Calculated properties

## Ge-on-B substitutional defect paired with a neighbouring H adatom in unsupported monolayer h-BN
HSE06 results
remark: such sites, shapes and spins missed their lab check
net spin polarization N_↑ − N_↓ in the +1 charge state: 1 Bohr magnetons
shortest Ge–N bond length, charge state +1: 1.79 Å
Bader charge on Ge (q = +1): 1.61 e
shortest H–N bond length, charge state +1: 1.02 Å
Bader charge on H (q = +1): 0.43 e
net spin polarization N_↑ − N_↓ in the 0 charge state: 0.0 Bohr magnetons

## the gas-phase dissociation CuCp(C2Me2) → CuCp + MeC≡CMe, C2Me2: 2-butyne
ωB97M-V//ωB97X-D3(BJ) results
remark: not checked against measurements
ΔE_diss(0 K): 1.57 eV

## fluorinated β-Ga2O3(010), θ(F) = 11.6 nm⁻², reaction Ga* + 3 F* + 2 N2H4(g) → Ga vacancy + GaF3(N2H4)2(g) at a top Ga atom (originally bonded to 3 F and 2 O), 1.37 nm² cell
r2SCAN+rVV10 results
remark: not checked against measurements; the surface is metastable, as it has a lower form
overall ΔE per removed atom: 2.02 eV

## α-cristobalite SiO2(101) with 4.9 single silanols per nm², reaction O-SiCl3* + NH3 → O-SiCl2(NH2)* + HCl (co-reactant's ligand exchange; following O-H* + SiCl4 → O-SiCl3* + HCl; the grafted Si is bonded to one O of the surface), 1.63 nm² cell
ωB97M-V//r2SCAN+rVV10 with a CCSD(T) cluster correction results
remark: not checked against measurements; that state lies past the path's highest saddle
adsorption energy before reaction, E(adsorbed) − E(separated): -0.61 eV

## gaseous Ru(allyl)2, name: bis(allyl)ruthenium
PBE0-D3(BJ)//ωB97X-D3(BJ) results
remark: not checked against measurements
anion vertical electron detachment energy (VEDE): 1.16 eV

## w-aluminium nitride, interstitial aluminum, charge +1, Cs symmetry, atom: the defect's Al, with 3 N and 6 Al as neighbours
r2SCAN results
single-atom spring constant k_max along the stiffest direction with all other atoms clamped: 31.4 eV/Å²
intermediate principal value of the onsite force-constant tensor Φ_ii (all other atoms clamped): 25.8 eV/Å²
lowest eigenvalue of the single-atom Hessian (all other atoms frozen): 23.1 eV/Å²

## hydroxylated m-HfO2(-111) with terminal and bridging OH coverages of 2.3 and 2.3 nm⁻², Si atom (in Cl5Si2; bonded to 3 Cl and Si, and to O of the surface) of reacted Si2Cl6 (split into Cl5Si2 (on Hf and O) and Cl (on Hf)), coverage 0.76 per nm²
r2SCAN on r2SCAN+rVV10 geometries results
remark: other products may be lower
initial-state Bader charge of Si (no core hole): 2.27 e
net Bader charge of the core-ionized silicon atom, core-hole charge included: 1.39 e
Bader electrons gained by the adsorbate upon core-hole creation (overestimates the charge transfer): 0.32

## CO on P's site in free-standing monolayer phosphorene
r2SCAN+rVV10 results
remark: not checked against measurements
formation energy when neutral (from graphite, O2 gas and black P): -0.60 eV
formation energy when neutral (with P from the monolayer itself and the rest from the elements): -0.51 eV

## TaP (tantalum monophosphide) (No. 109), isolated [100] wire in vacuum, 0.98 nm in diameter,, 16 atoms per repeat, as Ta8P8, 300 K, current along the wire
PBEsol on rescaled r2SCAN geometries results
remark: not checked against measurements
ballistic Landauer conductance: 2.20 G₀
Sharvin conductance per unit cross section G_Sh/A: 0.228 ×10¹⁵ S/m²
ballistic G/A as a fraction of the bulk value: 4.47
electrical conductivity normalized to the bulk value for the same constant relaxation time: 1.39
majority-spin ballistic conductance fraction G_maj/(G_maj + G_min): 74 %

## zinc-blende aluminium arsenide (No. 216), rhodium on the aluminum site
HSE06 results
zero-phonon energy for electron capture at a centre of charge +1: 1.55 eV
reorganisation energy λ for electron capture by a centre of charge +1: 0.29 eV
average phonon energy for electron capture in charge state +1: 26 meV
lower limit on the Huang–Rhys factor for electron capture by a center of charge +1: 11.1
classical barrier for electron capture by multiphonon emission at a center of charge +1: 1.39 eV
E_em (radiative e⁻ capture, initial charge +1): 1.26 eV

## atomic H adsorbed on Si(100)-(2×1), with one OH and one H on each dimer, and every OH on the same side of the row, coverage 0.85 per nm²
r2SCAN+rVV10 results
remark: a bond of the surface opens
shortest H-Si bond length between adsorbate and surface: 1.49 Å

## CHCHCHC adsorbed on Ru(0001) with an O precoverage of 11.8 nm⁻², 1.02 nm² cell
rev-vdW-DF2 results
remark: this method missed its lab check on clean surfaces
energy of formation from CH4(g) and H2(g): 5.41 eV
ΔΔE_ads vs. clean surface (positive = weaker binding): 2.40 eV

## dissociative ionization of gaseous HfCl3(OCH2CF3) into HfCl2(OCH2CF3) + Cl⁺ + 2 e⁻ by electron impact
r2SCAN-D4//ωB97X-D3(BJ) results
remark: not checked against measurements
0 K thermochemical threshold energy: 18.30 eV

## TiCl4 adsorbed on bare Ir(111), coverage 0.98 per nm², intact
vdW-DF2 results
remark: the same calculation in r2SCAN+rVV10 missed its lab check
binding energy to the surface (negative if bound): -0.96 eV

## Ge3≡Ge• dangling bond near the GeO2/Ge(001) interface, 1.5 Å into the Ge from interface 2, total charge 0, reaction: Ge• + HF → Ge-F + H
RPBE results
remark: one path at one site in one model; the released atom ends up bonded, not free; not checked against measurements
energy change from the isolated neutral dangling bond and gaseous HF to the final state: 1.30 eV
energy of the separated products relative to the separated reactants: 2.22 eV

## wurtzite (B4) ZnO with a bare (10-10) surface, adsorbed product of the step MoO2Cl2 → MoO2Cl* + Cl*, coverage 0.75 per nm²
r2SCAN on r2SCAN+rVV10 geometries results
remark: the product may have lower forms
adsorbate-induced VL shift vs. the surface before adsorption: 0.49 eV

## asymmetric 52.2° grain boundary (5 -11 3)/(-5 -9 7) (Σ31) in CsCl-type RuAl
PBEsol + Landauer transport results
remark: the same calculation in r2SCAN missed its lab check on pure metals' clean boundaries; a lower structure may exist; without spin, though a magnetic state lies lower
AR: 1.59 fΩ m²
average reflection probability R for electrons incident from the (5 -11 3) grain: 68.0 %
average reflection probability R for electrons incident from the (-5 -9 7) grain: 68.8 %
areal Landauer conductance: 0.4312 ×10¹⁵ S/m²

## single Al atom on freestanding 1T-HfS2 monolayer with two S vacancies at nearest sites on opposite faces, where it lands, in a periodic sheet of 46 atoms
HSE06+rVV10 on r2SCAN+rVV10 geometries results
remark: the spin state depends on the k-mesh
energy of the highest occupied state referenced to the atom-side vacuum level: -5.00 eV
lowest unoccupied eigenvalue aligned to the electrostatic vacuum potential on the atom's side: -4.68 eV

## bare W(110), full inhibitor layer of butyl(dimethylamino)dimethylsilane (bound by SiMe2(nBu)(NMe2) → SiC8H20N* + ½ H2), 1.48 nm² cell, 2.0 molecules per nm²
RPBE//r2SCAN+rVV10 results
remark: r2SCAN+rVV10 missed its lab check on layers' densities and losses
mean energy of reaction per molecule: 1.11 eV
reaction energy of putting back the most weakly held molecule: 1.75 eV

## a-Al2O3 slab with 7.2 surface OH per nm², reaction C6H5S* + H* → PhSH at a full inhibitor layer of benzenethiol (bound by PhSH + OH* → C6H5S* + H2O; 2.7 per nm²), 1.11 nm² cell
transition-state theory on r2SCAN+rVV10 results
remark: this method missed its lab check on layers' densities and losses; one patch of a glass that a learned potential made; the reference surface relaxed to a lower form; the slab has a lower form
Arrhenius E_a of the forward reaction at 250 °C: 0.17 eV
log10 of the forward pre-exponential factor (in s⁻¹) at 250 °C: 13.1
log10[k₊ (s⁻¹)] for the forward reaction at 250 °C: 11.5
log10 of the rate constant of the reverse reaction in s⁻¹ at 250 °C: 8.6

## surface decomposition of SiI3CH3* to SiI2CH3* + I* on the Si termination of TaSi2(10-12)
harmonic transition-state theory on r2SCAN+rVV10//rev-vdW-DF2 results
remark: the same calculation in rev-vdW-DF2 missed its lab check on barriers; the surface itself rearranges
log10 of the backward rate constant in site⁻¹ s⁻¹ at 300 °C and unit coverages: -3.6

## sphalerite zinc monoselenide, boron on the zinc site, charge +1, no free-carrier scattering, 1e20 defects/cm³
PBEsol (partly with r2SCAN force constants) + T-matrix and Boltzmann transport results
remark: the same calculation in r2SCAN missed its lab check on dopants that give free carriers
lattice thermal conductivity at 300 K with defect scattering from the mass difference only: 16.6 W/(m·K)

## single gas-phase pair of neutral Na and Ta atoms, lowest electronic state found, head-on collision, by centre-of-mass energy
scalar-relativistic MP2 results
remark: not checked against measurements; lacks spin-orbit coupling, which matters here
closest-approach distance at 30 eV: 1.277 Å
closest-approach distance at 100 eV: 0.978 Å

## polar orthorhombic ZrO2 (space group 29) with cation-site Ba at 3.12% and compensating O vacancies on 1.56% of the O sublattice, (001) film at +2% biaxial strain, one quasi-random Zr31BaO63 cell, single domain, axis 1 the long one and 3 along the polarization as counted from fluorite
r2SCAN+rVV10 results
clamped-ion piezoelectric coefficient e33: 0.57 C/m2
e33 (internal-strain contribution): -2.75 C/m2
C33 (clamped-ion): 393 GPa

## single Mo adatom at a close-packed Mo(110) step with Cu occupying half of the edge sites in alternation
PBEsol results
remark: the same calculation in r2SCAN+rVV10 missed its lab check on metal adatoms; the adatom is metastable, as it's lower once it enters or rearranges the surface; the added element's arrangement is assumed
atomic adsorption energy at the ascending step edge, relative to the free atom (negative if bound): -6.555 eV

## diamond-cubic germanium, arsenic interstitial
HSE06 results
remark: a lower state may be missing; a further charge may be stable; this method missed its lab check
most positive thermodynamically stable charge state: 1 e
lowest stable net charge: -1 e

## gas-phase ion-pair formation e⁻ + tBuSH → (CH3)2CSH⁺ + CH3⁻ + e⁻, parent molecule: tert-butanethiol
B2GP-PLYP-D3(BJ)//ωB97X-D3(BJ) results
remark: not checked against measurements
0 K thermochemical threshold energy: 9.86 eV

## baddeleyite (zirconium oxide), arsenic on the zirconium site, charge -2, spin 1/2, about C1 symmetry, nucleus: O with 1 As at 1.85 Å and 2 Zr at 2.04 to 2.19 Å, 1.85 Å from the atom with the most spin
HSE06 results
remark: this charge is never the stable one
isotropic ¹⁷O hyperfine constant A_iso: -7.72 MHz
axial component of the ¹⁷O hyperfine tensor, (A∥ − A_iso)/2: -8.33 MHz
¹⁷O C_Q: -4.00 MHz
η_EFG: 0.41
Voronoi spin population of the atom: 0.063 electrons
site-projected net spin of s character (PAW sphere): 0.001 electrons

## gaseous AlMe2, name: dimethylaluminium
CCSD(T)//ωB97X-D3(BJ) results
remark: not checked against measurements
vertical IP: 7.00 eV
vertical electron affinity: 0.71 eV
adiabatic electron affinity: 0.98 eV
anion vertical electron detachment energy (VEDE): 1.20 eV

## CuHf5Sb3 (No. 193), r2SCAN structure
r2SCAN results
Sharvin conductance per unit area through the (0001) plane: 0.472 ×10¹⁵ S/m²
Sharvin conductance per unit area through the (10-10) plane: 0.240 ×10¹⁵ S/m²
Sharvin conductance per unit area through the (11-20) plane: 0.246 ×10¹⁵ S/m²
Sharvin conductance per unit area through the (10-11) plane: 0.408 ×10¹⁵ S/m²

## substrate-free 1L 2H-MoSe2 with one O adatom
HSE06 results
remark: the same atoms are lower as another defect; not checked against measurements
binding energy of the free neutral atom to the sheet (positive if bound): 2.17 eV

## organosilicate glass (SiCOH) with one methyl group to three Si (modelled as Si30C10O55H30), one HCl molecule, at one cell's bottleneck, in a ring of 13 Si and 13 O atoms, centred 1.07 Å from the nearest atom of the undisturbed glass, closest contact H to O 1.76 Å, at the transition state
r2SCAN+rVV10 results
remark: the glass is a bond-switching model; one of the path's saddles is unconfirmed, so the barrier may be too low; the top is approximate, as no saddle converged
total Bader charge of the molecule: -0.02 e
molecular bond length: 1.303 Å
max. glass-atom displacement: 1.83 Å
glass strain energy: 0.59 eV